First-principles data

Calculations on In3Ag2(100) (space group C2/m, no. 12) (9.0 Å film) with HSE06 yield a work function of 4.21 eV.
Calculations on the (001) surface of PdIn (space group P213) (7.8 Å film) with HSE06 yield a work function of 4.35 eV.
Calculations on AgK2Rb3Sb2(10-10) (space group R-3m, no. 166) (8.7 Å film) with MS-B86bl yield a work function of 2.18 eV.
Calculations on Al2CrNb3C2(11-20) (space group P3m1, no. 156) (7.6 Å film) with PBEsol yield a work function of 3.72 eV.
Calculations on the (010) surface of Mo2Si3C5 (space group Imm2) (7.6 Å film) with PBEsol yield a work function of 5.16 eV.
Calculations on PtIr(001) (space group I41/amd, no. 141) (3.9 Å film) with PBEsol yield a work function of 5.88 eV.
With r²SCAN, we obtain for a film, in (100) orientation, of SnAgNi2 (about 9 Å thick ({0001} on the underlying hexagonal axes), with Bi for the outermost Sn) a work function of 4.26 eV.
Calculations on a two-dimensional crystal of ReW2S4Se2 (space group Cm, no. 8) (1 layer) with r²SCAN+D3(BJ) (remark: doubtful) yield a work function of 4.14 eV.
Calculations on Ru2MoSi(110) (space group P4/mmm, no. 123) (8.1 Å film) with r²SCAN yield a work function of 4.62 eV.
Calculations on Sn4AuPd2(110) (space group C2/m, no. 12) (11.2 Å film) with SG4 yield a work function of 4.26 eV.
With HSE06, we obtain for a film, in (100) orientation, of IrLa3 (about 11 Å thick, with Y for the outermost La) a work function of 2.99 eV.
With HSE06, we obtain for Mo4W5(110) (space group I4/mmm, no. 139) (13.3 Å film) a work function of 4.68 eV.
With SOGGA, we obtain for the (11-20) surface of Y2SnC (space group R-3m) (7.2 Å film) a work function of 2.32 eV.
With HSE06, we obtain for GaIn4Ti5(110) (space group P4/mmm, no. 123) (4.1 Å film) a work function of 4.29 eV.
Calculations on the (001) surface of Nb3Al2C (space group P4132) (7.1 Å film) with PBEsol yield a work function of 3.99 eV.
Calculations on Sn2GaIn6(100) (space group C2/m, no. 12) (6.2 Å film) with PBEsol yield a work function of 4.17 eV.
Calculations on AlMo(100) (space group P4/nmm, no. 129) (4.8 Å film) with HSE06 yield a work function of 3.98 eV.
Calculations on Co3Fe(10-10) (space group P-3m1, no. 164) (4.2 Å film) with PBEsol yield a work function of 4.76 eV.
Calculations on Y2CaTe3(010) (space group Immm, no. 71) (9.2 Å film) with PBEsol yield a work function of 2.86 eV.
With LDA, we obtain for In2FeSe4(101) (space group I-42m, no. 121) (10.3 Å film) a work function of 4.95 eV.
With r²SCAN, we obtain for Zn2Ni5As(100) (space group I4/mmm, no. 139) (9.0 Å film) a work function of 4.66 eV.
With r²SCAN, we obtain for the (101) surface of Hf5Fe4Cu (space group P4/mmm) (9.1 Å film) a work function of 3.88 eV.
Calculations on the (001) surface of Hf2Nb2C3 (space group C2/m) (16.0 Å film) with r²SCAN+SOC yield a work function of 3.59 eV.
Calculations on the (100) surface of TiVAl2 (space group I4/mmm) (7.7 Å film) with r²SCAN yield a work function of 4.23 eV.
Calculations on the (10-10) surface of CaPtGe (space group P-62m) (6.1 Å film) with PBEsol yield a work function of 2.62 eV.
With PBEsol, we obtain for TiHf3As4(11-20) (space group P3m1, no. 156) (5.6 Å film) a work function of 4.18 eV.
With r²SCAN+SOC, we obtain for Al4CuMo(101) (space group P4/mmm, no. 123) (6.7 Å film) (remark: doubtful: the cells may differ in a second way, such as a distortion that only some of them made, so their differences needn't come from the stated change) a work function of 4.34 eV.
With LDA, we obtain for a (100) film of TiIrAu (about 13 Å thick (on the ordered crystal's own axes)) a work function of 4.77 eV.
Calculations on the (010) surface of Mo2SiGe3 (space group Cm) (9.8 Å film) with vdW-DF3-opt1 yield a work function of 4.83 eV.
With HSE06, we obtain for GaZn4Zr5(110) (space group P4/mmm, no. 123) (4.4 Å film) a work function of 3.61 eV.
With r²SCAN+rVV10, we obtain for CrMoWC3(11-20) (space group P3m1, no. 156) (4.3 Å film) a work function of 4.47 eV.
Calculations on a film, in (100) orientation, of PdRhLaSbAs (about 9 Å thick (on the ordered crystal's own axes), with Ni for the outermost Rh) with HSE06 yield a work function of 4.11 eV.